Within HSE06 hybrid DFT, Ge3Si [P-4m2] is found to have a theoretical VBM–CBM gap of 0.9 eV.
Within G0W0 with spin-orbit coupling, ordered Mg₀.₅Cd₀.₅S [P4̄m2] is found to have a theoretical VBM–CBM gap of 3.7 eV.
Within r2SCAN meta-GGA, Mn₂C [I4/m] is found to have a theoretical VBM–CBM gap of 0.0 eV.
Within HSE06 hybrid DFT, KMo₂O₄ [P1̄] is found to have a theoretical VBM–CBM gap of 0.7 eV.
La4W6O23F [P-1] was studied in HSE06 hybrid DFT, where its theoretical VBM–CBM gap equals 2.5 eV.
Within HSE06 hybrid DFT, CdSe₃I₂ [P3̄] is found to have a theoretical VBM–CBM gap of 2.3 eV.
Zr₁₆InC₈Te₇ [P6̄m2] was studied in r2SCAN meta-GGA, where its theoretical VBM–CBM gap equals 0.0 eV.
Within r2SCAN+rVV10, Zn₂Al₄Cr₆Te₁₅ [P31m] is found to have a theoretical VBM–CBM gap of 0.0 eV.
Within HSE06 hybrid DFT, Mg₂Mn₃O₈ [P4₃32] is found to have a theoretical VBM–CBM gap of 3.7 eV.
InGaP2 [P-42c] was studied in DD-RSH-CAM with spin-orbit coupling, where its theoretical VBM–CBM gap equals 1.9 eV. In the lab, InGaP2 (phase not stated) shows a band gap of 1.8 eV.
Within DD-r2SCANH with spin-orbit coupling, YCu₂ScS₄ [P2₁/m] is found to have a theoretical VBM–CBM gap of 2.4 eV.
BeZrTa₂N₄ [P2/m] was studied in r2SCAN meta-GGA, where its theoretical VBM–CBM gap equals 0.0 eV.
Sn₂GeS₃ [Pnma] was studied in HSE06 hybrid DFT, where its theoretical VBM–CBM gap equals 1.1 eV.
NaBaAgSiO₄ [I4̄] was studied in HSE06 hybrid DFT, where its theoretical VBM–CBM gap equals 3.4 eV.
Within HSE06 hybrid DFT, SiTe [P6₃mc] is found to have a theoretical VBM–CBM gap of 0.0 eV. In experiments on SiTe (amorphous), the optical gap is 1.24 eV (mobility edge to mobility edge transition, pump-probe reflectivity).
Within HSE06 hybrid DFT, Cs₂Mg₈SbAs₅ [P4/mmm] is found to have a theoretical VBM–CBM gap of 1.5 eV.